Simulation summary

An O atom (bonded to 1 In, 1 Ga and 1 Zn; 2.77 Å from the defect) at interstitial H (charge +1; as a hydroxyl; nearest metals Zn at 2.5 Å, Zn at 2.6 Å, Ga at 3.3 Å, Zn at 3.4 Å and In at 3.4 Å) in low-density a-InGaZnO$_{4}$ (ρ = 5.24 g/cm³) was studied in DFT (r2SCAN) (remark: not checked against measurements; a learned potential made the glass; includes a lasting rearrangement of the glass; without the cell's charged background, about 0.2 eV higher per unit of positive charge; with the core hole its sign may differ), where its initial-state ΔBE(O 1s) vs. the O mean in the defect-free film equals -0.03 eV and its initial-state chemical shift of the O 1s XPS binding energy from the same atom's defect-free value equals 0.05 eV.

An O atom (bonded to 2 In and 2 Ga; 2.54 Å from the defect) at an O vacancy (charge 0; the missing O was bonded to 3 In and 1 Ga; nearest metals In at 1.9 Å, In at 2.1 Å, In at 2.4 Å, Ga at 2.4 Å and Ga at 3.7 Å) in amorphous In-Ga-Zn-O (In:Ga:Zn = 3:2:1) was studied in DFT (r2SCAN) (remark: not checked against measurements; a learned potential made the glass; it may ionize in a larger cell; with the core hole its sign may differ), where its initial-state ΔBE(O 1s) vs. the O mean in the defect-free film equals 0.63 eV and its initial-state chemical shift of the O 1s XPS binding energy from the same atom's defect-free value equals 0.30 eV.

An O atom (bonded to 1 In and 2 Ga; 3.63 Å from the defect) at interstitial H (charge -1; as H on metal; nearest metals Ga at 1.8 Å, In at 2.1 Å, Ga at 2.5 Å, Zn at 2.6 Å and Ga at 2.6 Å) in amorphous In-Ga-Zn-O (In:Ga:Zn = 1:3:2) was studied in DFT (r2SCAN) (remark: not checked against measurements; a learned potential made the glass; usually not the lowest form at this charge; without the cell's charged background, about 0.2 eV higher per unit of positive charge; with the core hole its sign may differ), where its initial-state ΔBE(O 1s) vs. the O mean in the defect-free film equals -0.58 eV and its initial-state chemical shift of the O 1s XPS binding energy from the same atom's defect-free value equals -0.31 eV.

An O atom (neighbours Ga at 1.93 Å (which has 4 O), Ga at 1.95 Å (5 O), Ga at 1.95 Å (3 O), Zn at 2.37 Å (6 O); 2.67 Å from the defect) at an O vacancy (charge 0; the missing O was bonded to 3 Ga; nearest metals Ga at 1.5 Å, Ga at 1.6 Å, Ga at 2.8 Å, Ga at 3.1 Å and Ga at 3.7 Å) in amorphous Ga-Zn-O with Ga:Zn = 5:1 was studied in DFT (r2SCAN) (remark: not checked against measurements; a learned potential made the glass; with the core hole its sign may differ), where its initial-state ΔBE(O 1s) vs. the O mean in the defect-free film equals 0.41 eV and its initial-state chemical shift of the O 1s XPS binding energy from the same atom's defect-free value equals 0.50 eV.

An O atom (bonded to 3 In and 1 Zn; 2.72 Å from the defect) at interstitial H (charge -1; as H on metal; nearest metals In at 1.9 Å, In at 2.0 Å, Zn at 2.7 Å, In at 3.2 Å and In at 3.4 Å) in amorphous In-Zn oxide (In:Zn = 5:1) was studied in DFT (r2SCAN) (remark: not checked against measurements; a learned potential made the glass; usually not the lowest form at this charge; without the cell's charged background, about 0.2 eV higher per unit of positive charge; with the core hole its sign may differ), where its initial-state ΔBE(O 1s) vs. the O mean in the defect-free film equals -0.06 eV and its initial-state chemical shift of the O 1s XPS binding energy from the same atom's defect-free value equals -0.39 eV.

An O atom (bonded to 1 In and 3 Ga; 2.67 Å from the defect) at an O vacancy with one H 3.2 Å away (charge -1; as H on metal; the missing O was bonded to 3 Ga; the metals nearest to the vacant site are Ga at 1.6 Å, In at 1.8 Å, Ga at 2.1 Å, Ga at 3.1 Å and Ga at 3.4 Å) in amorphous In-Ga-O with In:Ga = 1:5 was studied in DFT (r2SCAN) (remark: not checked against measurements; a learned potential made the glass; metals trap two of the electrons, and in HSE06 such forms are almost never as stable as charge +1; without the cell's charged background, about 0.2 eV higher per unit of positive charge; with the core hole its sign may differ), where its initial-state ΔBE(O 1s) vs. the O mean in the defect-free film equals -0.07 eV and its initial-state chemical shift of the O 1s XPS binding energy from the same atom's defect-free value equals -0.26 eV.

An O atom (bonded to 1 In, 1 Ga and 2 Zn; 3.52 Å from the defect) at interstitial H (charge -1; as a hydroxyl; nearest metals In at 2.7 Å, Zn at 2.7 Å, Ga at 2.8 Å, Zn at 2.8 Å and Zn at 3.3 Å) in amorphous In-Ga-Zn-O (In:Ga:Zn = 5:1:6) was studied in DFT (r2SCAN) (remark: not checked against measurements; a learned potential made the glass; it may ionize in a larger cell; metals trap two of the electrons, and in HSE06 such forms are almost never as stable as charge +1; without the cell's charged background, about 0.2 eV higher per unit of positive charge; with the core hole its sign may differ), where its initial-state ΔBE(O 1s) vs. the O mean in the defect-free film equals 0.22 eV and its initial-state chemical shift of the O 1s XPS binding energy from the same atom's defect-free value equals -0.15 eV.

An O atom (bonded to 1 Ga and 2 Zn; 3.98 Å from the defect) at an O vacancy (charge +2; the missing O was bonded to 2 Ga and 1 Zn; nearest metals Ga at 3.0 Å, Zn at 3.0 Å, Ga at 3.0 Å, Ga at 3.0 Å and Ga at 3.7 Å) in amorphous Ga-Zn-O with Ga:Zn = 1:1 was studied in DFT (r2SCAN) (remark: not checked against measurements; a learned potential made the glass; includes a lasting rearrangement of the glass; without the cell's charged background, about 0.2 eV higher per unit of positive charge; with the core hole its sign may differ), where its initial-state ΔBE(O 1s) vs. the O mean in the defect-free film equals 0.03 eV and its initial-state chemical shift of the O 1s XPS binding energy from the same atom's defect-free value equals 0.09 eV.

An O atom (bonded to 2 In and 2 Zn; 2.77 Å from the defect) at an O vacancy holding two H (charge 0; as two H on metals; the missing O was bonded to 1 In and 3 Zn; nearest metals Zn at 1.9 Å, Zn at 2.0 Å, In at 2.1 Å, Zn at 2.7 Å and Zn at 2.9 Å) in amorphous In-Zn-O with In:Zn = 1:2 was studied in DFT (r2SCAN) (remark: not checked against measurements; a learned potential made the glass; with the core hole its sign may differ), where its initial-state ΔBE(O 1s) vs. the O mean in the defect-free film equals 0.20 eV and its initial-state chemical shift of the O 1s XPS binding energy from the same atom's defect-free value equals 0.07 eV.

An O atom (bonded to 4 In; 2.77 Å from the defect) at interstitial H (charge -1; as H on metal; nearest metals In at 1.8 Å, In at 1.8 Å, Ga at 3.0 Å, Ga at 3.1 Å and In at 3.3 Å) in amorphous In-Ga oxide (In:Ga = 2:1) was studied in DFT (r2SCAN) (remark: not checked against measurements; a learned potential made the glass; usually not the lowest form at this charge; without the cell's charged background, about 0.2 eV higher per unit of positive charge; with the core hole its sign may differ), where its initial-state ΔBE(O 1s) vs. the O mean in the defect-free film equals -0.37 eV and its initial-state chemical shift of the O 1s XPS binding energy from the same atom's defect-free value equals -0.01 eV.

An O atom (bonded to 3 Ga; 3.45 Å from the defect) at interstitial H (charge -1; as H on metal; nearest metals Ga at 1.7 Å, Zn at 1.9 Å, Zn at 2.6 Å, Ga at 3.1 Å and Ga at 3.3 Å) in amorphous In-Ga-Zn-O (In:Ga:Zn = 1:4:1) was studied in DFT (r2SCAN) (remark: not checked against measurements; a learned potential made the glass; usually not the lowest form at this charge; without the cell's charged background, about 0.2 eV higher per unit of positive charge; with the core hole its sign may differ), where its initial-state ΔBE(O 1s) vs. the O mean in the defect-free film equals 0.06 eV and its initial-state chemical shift of the O 1s XPS binding energy from the same atom's defect-free value equals -0.41 eV.

Within DFT (r2SCAN), an O atom (bonded to 3 In; 3.33 Å from the defect) at interstitial H (charge -1; as a hydroxyl; nearest metals In at 2.4 Å, In at 2.7 Å, In at 2.8 Å, Ga at 2.9 Å and In at 3.4 Å) in amorphous In-Ga-Zn oxide (In:Ga:Zn = 10:1:1) (remark: not checked against measurements; a learned potential made the glass; the structure isn't a minimum in HSE06; it may ionize in a larger cell; metals trap two of the electrons, and in HSE06 such forms are almost never as stable as charge +1; includes a lasting rearrangement of the glass; without the cell's charged background, about 0.2 eV higher per unit of positive charge; with the core hole its sign may differ) is found to have an initial-state ΔBE(O 1s) vs. the O mean in the defect-free film of -0.60 eV and an initial-state chemical shift of the O 1s XPS binding energy from the same atom's defect-free value of 0.01 eV.

An O atom (bonded to 3 In and 1 Zn; 2.77 Å from the defect) at an O vacancy (charge +2; the missing O was bonded to 2 In and 2 Zn; nearest metals Zn at 2.3 Å, In at 2.3 Å, In at 2.4 Å, Zn at 2.9 Å and Zn at 3.2 Å) in amorphous In-Ga-Zn-O (In:Ga:Zn = 1:1:2) was studied in DFT (r2SCAN) (remark: not checked against measurements; a learned potential made the glass; includes a lasting rearrangement of the glass; without the cell's charged background, about 0.2 eV higher per unit of positive charge; with the core hole its sign may differ), where its initial-state ΔBE(O 1s) vs. the O mean in the defect-free film equals 0.35 eV and its initial-state chemical shift of the O 1s XPS binding energy from the same atom's defect-free value equals 0.70 eV.

An O atom (bonded to 1 In, 2 Ga and 1 Zn; 3.63 Å from the defect) at interstitial H (charge +1; as a hydroxyl; nearest metals Ga at 2.5 Å, Ga at 2.5 Å, Zn at 2.9 Å, In at 3.0 Å and In at 4.0 Å) in amorphous In-Ga-Zn oxide (In:Ga:Zn = 1:2:1) was studied in DFT (r2SCAN) (remark: not checked against measurements; a learned potential made the glass; includes a lasting rearrangement of the glass; without the cell's charged background, about 0.2 eV higher per unit of positive charge; with the core hole its sign may differ), where its initial-state ΔBE(O 1s) vs. the O mean in the defect-free film equals 0.06 eV and its initial-state chemical shift of the O 1s XPS binding energy from the same atom's defect-free value equals 0.16 eV.

Within DFT (r2SCAN), an O atom (bonded to 1 In and 2 Zn; 3.16 Å from the defect) at an O vacancy holding one H (charge +1; as H on metal; the missing O was bonded to 2 In, 1 Ga and 1 Zn; nearest metals Ga at 1.9 Å, In at 2.3 Å, Zn at 2.5 Å, In at 2.7 Å and In at 3.9 Å) in amorphous In-Ga-Zn-O (In:Ga:Zn = 4:1:1) (remark: not checked against measurements; a learned potential made the glass; without the cell's charged background, about 0.2 eV higher per unit of positive charge; with the core hole its sign may differ) is found to have an initial-state ΔBE(O 1s) vs. the O mean in the defect-free film of -0.30 eV and an initial-state chemical shift of the O 1s XPS binding energy from the same atom's defect-free value of 0.34 eV.

An O atom (bonded to 3 In and 1 Zn; 2.83 Å from the defect) at interstitial H (charge -1; as H on metal; nearest metals In at 1.9 Å, In at 2.0 Å, Zn at 2.5 Å, Zn at 2.8 Å and In at 3.0 Å) in amorphous In-Zn oxide (In:Zn = 2:1) was studied in DFT (r2SCAN) (remark: not checked against measurements; a learned potential made the glass; usually not the lowest form at this charge; without the cell's charged background, about 0.2 eV higher per unit of positive charge; with the core hole its sign may differ), where its initial-state ΔBE(O 1s) vs. the O mean in the defect-free film equals -0.12 eV and its initial-state chemical shift of the O 1s XPS binding energy from the same atom's defect-free value equals -0.12 eV.

An O atom (bonded to 1 Ga and 3 Zn; 3.81 Å from the defect) at an O vacancy with one H 3.6 Å away (charge -1; as H on metal; the missing O was bonded to 4 Zn; the metals nearest to the vacant site are Zn at 1.6 Å, In at 1.6 Å, Zn at 1.9 Å, Zn at 3.3 Å and Zn at 3.5 Å) in amorphous In-Ga-Zn oxide (In:Ga:Zn = 1:3:6) was studied in DFT (r2SCAN) (remark: not checked against measurements; a learned potential made the glass; metals trap two of the electrons, and in HSE06 such forms are almost never as stable as charge +1; without the cell's charged background, about 0.2 eV higher per unit of positive charge; with the core hole its sign may differ), where its initial-state ΔBE(O 1s) vs. the O mean in the defect-free film equals 0.39 eV and its initial-state chemical shift of the O 1s XPS binding energy from the same atom's defect-free value equals 0.00 eV.

An O vacancy (charge +2) in glassy Ga$_{2}$O$_{3}$ was studied in DFT (r2SCAN) (remark: not checked against measurements; a learned potential made the glass; without the cell's charged background, about 0.2 eV higher per unit of positive charge; with the core hole its sign may differ; some sites aren't minima in HSE06; some sites include a lasting rearrangement of the glass), where its initial-state O 1s binding energy shift (averaged over O atoms within 4 Å of the defect, relative to the same atoms in the defect-free structure, mean of 39 sites) equals 0.25 eV, its ΔBE(O 1s) (initial state, with defect minus without for the same atoms, mean over O at r ≤ 4 Å from the defect, min over 39 sites) equals -0.11 eV and its initial-state O 1s binding energy shift (averaged over O atoms within 4 Å of the defect, relative to the same atoms in the defect-free structure, maximum of 39 sites) equals 0.64 eV.

An O atom (bonded to 4 Zn; 3.78 Å from the defect) at interstitial H (charge +1; as a hydroxyl; nearest metals Zn at 2.2 Å, Ga at 2.5 Å, Zn at 2.5 Å, Zn at 2.9 Å and Ga at 3.0 Å) in amorphous Ga-Zn-O with Ga:Zn = 1:2 was studied in DFT (r2SCAN) (remark: not checked against measurements; a learned potential made the glass; without the cell's charged background, about 0.2 eV higher per unit of positive charge; with the core hole its sign may differ), where its initial-state ΔBE(O 1s) vs. the O mean in the defect-free film equals -0.31 eV and its initial-state chemical shift of the O 1s XPS binding energy from the same atom's defect-free value equals 0.03 eV.

An O atom (bonded to 3 In; 1.91 Å from the defect) at interstitial H (charge +1; as a hydroxyl; nearest metals Ga at 2.4 Å, In at 2.6 Å, Ga at 2.6 Å, In at 2.9 Å and In at 2.9 Å) in amorphous In-Ga-Zn-O (In:Ga:Zn = 3:1:1) was studied in DFT (r2SCAN) (remark: not checked against measurements; a learned potential made the glass; without the cell's charged background, about 0.2 eV higher per unit of positive charge; with the core hole its sign may differ), where its initial-state ΔBE(O 1s) vs. the O mean in the defect-free film equals -0.74 eV and its initial-state chemical shift of the O 1s XPS binding energy from the same atom's defect-free value equals 0.19 eV.

An O atom (bonded to 2 Ga and 1 Zn; 3.94 Å from the defect) at an O vacancy holding one H (charge -1; as H on metal; the missing O was bonded to 1 Ga and 3 Zn; nearest metals Ga at 1.8 Å, Zn at 1.9 Å, Zn at 2.5 Å, Zn at 2.9 Å and Zn at 3.3 Å) in amorphous In-Ga-Zn oxide (In:Ga:Zn = 2:1:3) was studied in DFT (r2SCAN) (remark: not checked against measurements; a learned potential made the glass; it may ionize in a larger cell; metals trap two of the electrons, and in HSE06 such forms are almost never as stable as charge +1; without the cell's charged background, about 0.2 eV higher per unit of positive charge; with the core hole its sign may differ), where its initial-state ΔBE(O 1s) vs. the O mean in the defect-free film equals 0.33 eV and its initial-state chemical shift of the O 1s XPS binding energy from the same atom's defect-free value equals 0.00 eV.

An O atom (bonded to 1 In and 2 Ga; 2.84 Å from the defect) (the lower in shift of 2 such) at an O vacancy holding two H (charge 0; as two H on metals; the missing O was bonded to 1 In and 2 Ga; nearest metals Ga at 1.8 Å, In at 2.2 Å, Ga at 2.4 Å, Ga at 3.4 Å and Ga at 3.8 Å) in amorphous In-Ga-Zn-O (In:Ga:Zn = 2:3:1) was studied in DFT (r2SCAN) (remark: not checked against measurements; a learned potential made the glass; with the core hole its sign may differ), where its initial-state ΔBE(O 1s) vs. the O mean in the defect-free film equals -0.66 eV and its initial-state chemical shift of the O 1s XPS binding energy from the same atom's defect-free value equals 0.12 eV.

An O atom (bonded to 2 Ga and 2 Zn; 3.33 Å from the defect) at interstitial H (charge -1; as a hydroxyl; nearest metals Zn at 2.4 Å, Ga at 2.4 Å, Ga at 2.4 Å, Zn at 2.5 Å and Ga at 2.6 Å) in amorphous Ga-Zn oxide (Ga:Zn = 2:1) was studied in DFT (r2SCAN) (remark: not checked against measurements; a learned potential made the glass; metals trap two of the electrons; includes a lasting rearrangement of the glass; without the cell's charged background, about 0.2 eV higher per unit of positive charge; with the core hole its sign may differ), where its initial-state ΔBE(O 1s) vs. the O mean in the defect-free film equals 0.37 eV and its initial-state chemical shift of the O 1s XPS binding energy from the same atom's defect-free value equals 0.10 eV.

An O atom (bonded to 4 Zn; 3.42 Å from the defect) at an O vacancy holding two H (charge 0; as two H on metals; the missing O was bonded to 1 Ga and 3 Zn; nearest metals Zn at 1.6 Å, Ga at 2.0 Å, Zn at 2.2 Å, Zn at 2.3 Å and Ga at 3.3 Å) in amorphous Ga-Zn-O with Ga:Zn = 1:5 was studied in DFT (r2SCAN) (remark: not checked against measurements; a learned potential made the glass; with the core hole its sign may differ), where its initial-state ΔBE(O 1s) vs. the O mean in the defect-free film equals 0.20 eV and its initial-state chemical shift of the O 1s XPS binding energy from the same atom's defect-free value equals -0.19 eV.